First-principles data

Crystal; Space group; Case; Theory; Result
Y₄Fe₃Al₁₆; Pm, no. 6; neutral V_Fe center; r²SCAN; net moment change per monovacancy (ΔM_vac) 2.07 μB
Lu₃Ni₈Al; P6₃/mmc, no. 194; (0001) slab, no spin; r²SCAN; specific surface energy 2.06 J m⁻²
Er₂(SeO₃)₃ (erbium(III) selenite); P-1, no. 2; (10-1) slab; r²SCAN; specific surface energy 0.41 J m⁻²
Bi2W3O10(TeO3)2; C2/c; Ge on Te's site; the study of a defect in HSE06 (with r2SCAN's lattice and size correction); "HSE06 defect acceptor level above the VBM 2.61 eV; deepest defect transition level measured from the nearer of the VBM and CBM (HSE06) 1.72 eV"